Mo(NMe2)4 adsorbed on bare θ-TaN(0001), ending in Ta (coverage 1.12 per nm², intact) was studied in r2SCAN+rVV10 (remark: the program warned about an electronic state; partly dissociated, with a bond stretched by over 18%; the surface is metastable, as it has a lower form; at best metastable, as a reacted form is lower in r2SCAN+rVV10), where its shortest bond from adsorbate Mo to surface Ta equals 2.54 angstrom, its shortest bond from adsorbate C to surface Ta equals 2.64 angstrom, its shortest bond from adsorbate N to surface Ta equals 2.19 angstrom, its shortest bond from adsorbate H to surface Ta equals 2.13 angstrom, its largest adsorption-induced change in Mo-N bond length equals 0.486 angstrom and its largest adsorption-induced change in C-H bond length equals 0.035 angstrom.